Calculated properties

PbNb2O6 (R3), +1% biaxial strain in the (0001) plane, other dimensions held / PET-OMAD-S (machine-learned potential) / E_strained − E_unstrained 1.650 meV per atom / average in-plane stress (σxx + σyy)/2 (tensile > 0) 1.896 GPa
orthorhombic InAuCoZr2 (Cmmm) / AM05 / V/N 18.3 Å³ per atom
orthorhombic TaBiN2Cl2 (Cmmm) / RPBE / E_form -0.28 eV atom⁻¹
PrFe9As4 (I4/mcm) / DFT-PBE / V/N 14.0 Å³ per atom
MgZnIn4O8 (F-43m), -3% biaxial strain in the (001) plane / PET-OMat-S (machine-learned potential) / E_strained − E_unstrained 14.01 meV per atom / average in-plane stress (σxx + σyy)/2 (tensile > 0) -5.946 GPa
monoclinic PbGe3 (Cm) / PBE+SOC / density of electronic states g(E) within roughly 0.4 eV on either side of the Fermi level 0.160 states/eV per atom
orthorhombic PbSiO4 (C2221) / DFT-PBE / volumetric mass density 4.475 g/cm³ / mean nearest-neighbour (NN) spacing 1.789 Å / a-axis lattice constant 10.90 Å / b 10.94 Å / lattice parameter c 7.456 Å / ⟨d⟩ from the Pb site to its 4 NNs 2.093 Å
monoclinic ReWTaP3 (Cm) / PET-OMAD-S (machine-learned potential) / compression modulus 233 GPa
h-BN (P63/mmc) / DFT-r2SCAN / calculated band gap 4.15 eV; vs measured: band gap = 6.4 eV (hexagonal, approximate)
orthorhombic PtCo2Fe (Pmm2), under uniaxial strain of +1.6% in the [010] direction / EAM (force field) / E_strained − E_unstrained 2.362 meV per atom / uniaxial stress (tension positive) 4.055 GPa
trigonal VMoS3Se (P3m1), (0001) biaxial strain, ε = -1.2% / DFT (LDA) / net magnetic moment μ 0.00 μB/atom
trigonal Cu3NiPt (P3m1), constrained to the PtNiAl3 lattice / DFT-PBEsol / calculated band gap 0.00 eV
rhombohedral HgCdSeTe (R3m), +3% (0001) biaxial strain, out-of-plane dimension fixed / DFT-PBE (remark: without LO-TO splitting) / highest Γ-point phonon frequency 138 1/cm
Sn3CuO4, atomically thin sheet / PBEsol+U / density of electronic states g(E) within roughly 0.2 eV on either side of the Fermi level 0.159 states/eV per atom
rhombohedral AlInO3 (R32) / SevenNet-0 (machine-learned potential) / lowest optical phonon frequency at Γ (imaginary shown as negative) 140.1 1/cm
monoclinic Sn5SbAs6 (Cm), +1% (100) biaxial strain, out-of-plane dimension fixed / vdW-DF-cx / density of electronic states g(E) within roughly 0.4 eV on either side of the Fermi level 0.404 states/eV per atom
cubic ordered GaAs0.75P0.25 (P-43m) / DFT-PBE / V/N 23.3 Å³ per atom
K2PtC2 (P-3m1), +3% biaxial strain in the (11-20) plane / PET-OMat-S (machine-learned potential) / E_strained − E_unstrained 23.73 meV per atom / average in-plane stress (σxx + σyy)/2 (tensile > 0) 4.763 GPa
rhombohedral Sn2CdZnO6 (R3) / PET-MAD-S 1.6+D3(BJ) (machine-learned potential) / V/N 12.0 Å³ per atom
trigonal ordered HgSe0.5Te0.5 (P3m1) / DFT-PBEsol / E_form -0.16 eV atom⁻¹
monoclinic ordered Ta0.5Nb0.5Al3 (C2/m) / DFT (LDA) / density of electronic states g(E) within roughly 0.2 eV on either side of the Fermi level 0.141 states/eV per atom
rhombohedral MoSeTe (R3m), (0001) biaxial strain, ε = -1.2% / DFT (LDA) / calculated smallest valence-to-conduction band gap at the same k-point 1.367 eV
trigonal Al5YN6 (P-3m1), pressurized to 12 GPa / DFT-r2SCAN / a-axis lattice constant 2.918 Å / lattice parameter c 14.37 Å / volumetric mass density 4.825 g/cm³ / mean nearest-neighbour (NN) spacing 2.045 Å / shortest N nearest-neighbour distance 2.010 Å / maximum first-shell bond length around nitrogen 2.270 Å
RuCo4Ni2 (Cm), -0.8% biaxial strain in the (010) plane / DFT-PBEsol / net magnetic moment μ 1.00 μB/atom